We ran LAK on r2SCAN geometries on the metal atom (of those within 4 Å) whose 1s level changes most at interstitial H (charge +1) in amorphous InGaZnO_x (In/Ga/Zn molar ratio 1/3/6) (remark: such values missed their lab check; a learned potential made the glass; some sites aren't minima in HSE06; some sites include a lasting rearrangement of the glass) and found that its magnitude of the ⁶⁷Zn quadrupole coupling constant C_Q, averaged over 10 sites where the metal is Zn is 31.6 MHz, its smallest magnitude of C_Q = e²qQ/h for ⁶⁷Zn among 10 sites where the species is Zn is 2.5 MHz, its max abs(C_Q) of ⁶⁷Zn over 10 sites where the atom is Zn is 56.0 MHz, its site-to-site variation in the absolute ⁶⁷Zn quadrupole coupling constant C_Q (1σ, 10 zinc sites) is 18.5 MHz, its size of the quadrupole coupling C_Q of ⁶⁷Zn (mean over the 3 sites where it's bonded to 3 O) is 55.2 MHz and its size of the quadrupole coupling C_Q of ⁶⁷Zn (mean over the 5 sites where it's bonded to 4 O) is 26.1 MHz.